a-SiO2 with an OH site density of 4.1 sites/nm², reaction O-H* + HfCl4 → O-HfCl3* + HCl at a full inhibitor layer of dichlorodimethylsilane (bound by SiMe2Cl2 + H* → SiC2H6Cl* + HCl; 2.8 per nm²), supercell area 1.45 nm², p_gas = 10 Pa by transition-state theory on r²SCAN+rVV10 (remark: not checked against measurements; one patch of a glass that a learned potential made; the slab has a lower form; with estimated vibrations) → log10 of the net rate per site in s⁻¹ at 150 °C, ignoring competing reactions -2.8, log10 of the net rate per site in s⁻¹ at 250 °C, ignoring competing reactions -2.4, log10 of the net rate per site in s⁻¹ at 350 °C, ignoring competing reactions -2.1
clean W(110), reaction Mo(NtBu)2(NMe2)2 → Mo(NtBu)(NMe2)2* + NtBu* (Mo(NtBu)2(NMe2)2 = bis(tert-butylimido)bis(dimethylamido)molybdenum) at a full inhibitor layer of aniline (bound by aniline → C6H6N* + ½ H2; 2.0 per nm²), supercell area 1.48 nm², p_gas = 10 Pa by transition-state theory on rev-vdW-DF2//r²SCAN+rVV10 (remark: not checked against measurements; an unconfirmed saddle; with estimated vibrations) → log10 of the net rate per site in s⁻¹ at 150 °C, ignoring competing reactions -25.8, log10 of the net rate per site in s⁻¹ at 250 °C, ignoring competing reactions -22.1, log10 of the net rate per site in s⁻¹ at 350 °C, ignoring competing reactions -19.6
amorphous Si3N4 with surface densities of 4.3 NH2 and 4.3 NH per nm², reaction Mo(NMe2)4 → MoC8H24N4* (in which the surface's N-Si bond parts; Mo(NMe2)4 = tetrakis(dimethylamido)molybdenum), supercell area 1.16 nm², p_gas = 10 Pa by transition-state theory on HSE06-D3(BJ)//r²SCAN+rVV10 (remark: r2SCAN+rVV10 missed its lab check on sticking probabilities; a structure isn't fully relaxed; its edge-sharing tetrahedra may be unusually reactive; one patch of a glass that a learned potential made; other bonds change too; the adsorbed and transition states count from slightly different forms of the surface; the slab has a lower form; with estimated vibrations) → log10 of the net rate per site in s⁻¹ at 150 °C, ignoring competing reactions -10.4, log10 of the net rate per site in s⁻¹ at 250 °C, ignoring competing reactions -9.0, log10 of the net rate per site in s⁻¹ at 350 °C, ignoring competing reactions -7.9, log10 of the net rate per site in s⁻¹ at 450 °C, ignoring competing reactions -7.4
clean Ru(0001), reaction Ru(EtCp)(NC4H4) → Ru(EtCp)* + NC4H4* (Ru(EtCp)(NC4H4) = (ethylcyclopentadienyl)(pyrrolyl)ruthenium) at a full inhibitor layer of acetic acid (bound by AcOH → C2H3O2* + ½ H2; 7.6 per nm²), supercell area 1.57 nm², p_gas = 10 Pa by transition-state theory on rev-vdW-DF2//r²SCAN+rVV10 (remark: not checked against measurements; a structure isn't fully relaxed; a surface atom is drawn up, over an unknown barrier; from a constrained structure, not a true saddle; its electronic state is in doubt; the final products' energy is unknown; the inhibitors move aside, over an unknown barrier; with estimated vibrations) → log10 of the net rate per site in s⁻¹ at 150 °C, ignoring competing reactions -92.4, log10 of the net rate per site in s⁻¹ at 250 °C, ignoring competing reactions -75.0, log10 of the net rate per site in s⁻¹ at 350 °C, ignoring competing reactions -63.1
amorphous Al2O3 with 7.2 OH per nm², reaction Hacac → acac* + H* (by O-H scission; Hacac = acetylacetone (enol)), 1.11 nm² cell, gas at 10 Pa by transition-state theory on rev-vdW-DF2//r²SCAN+rVV10 (remark: this method missed its lab check on sticking probabilities; a lower path may exist; one patch of a glass that a learned potential made; the product can fall back, so it assumes a further step that takes 1 s; the slab has a lower form; with estimated vibrations) → log10 of the net rate per site in s⁻¹ at 150 °C, ignoring competing reactions -3.8, log10 of the net rate per site in s⁻¹ at 250 °C, ignoring competing reactions -5.8, log10 of the net rate per site in s⁻¹ at 350 °C, ignoring competing reactions -7.3, log10 of the net rate per site in s⁻¹ at 450 °C, ignoring competing reactions -8.3